Computed values

rev-vdW-DF2 run on the reaction N2O* → N2* + O* on Rh(111) precovered with 1.9 (EtCp) per nm², 1.57 nm² cell (remark: this method missed its lab check on clean surfaces' barriers; no saddle was found on the path; the clean surface's cell may differ in width) finished: highest energy along the proposed pathway minus the clean-surface value, both relative to the gas phase = -0.45 eV
RPBE//rev-vdW-DF2 run on dissociation of adsorbed O2 into 2 O adatoms on Ir(211) with CH2CHCH2 preadsorbed at 1.8 nm⁻², A = 1.09 nm² (remark: no saddle was found on the path; the clean surface's value is doubtful) finished: highest energy along the proposed pathway minus the clean-surface value, both relative to the gas phase = 0.06 eV
RPBE//rev-vdW-DF2 run on dissociation of adsorbed RuCl4 into RuCl3* and Cl* on the Ru/Si-terminated (110) surface of CsCl-type RuSi at an extra Si precoverage of 14.4 nm⁻², A = 0.97 nm² (remark: no saddle was found on the path; further bonds break past the saddle; it binds differently on the clean surface) finished: highest energy along the proposed pathway minus the clean-surface value, both relative to the gas phase = 2.13 eV